DFT results

| Compound | Space group | Method | Remark | Result |
|---|---|---|---|---|
| BIn₃Sb₄ | Amm2 | r2SCAN meta-GGA | - | computed band gap 0.00 eV |
| Ca₂Ni₃Pt | R3̄m | MACE-MPA-0 (machine-learned potential) | without LO-TO splitting | highest optical phonon frequency at Γ 209 cm⁻¹ |